Computed values

| compound | space group | system | theory | volume [Å³/atom] |
|---|---|---|---|---|
| tetragonal AlBiO3 | #99 | at 20 GPa | PBEsol | 9.9 |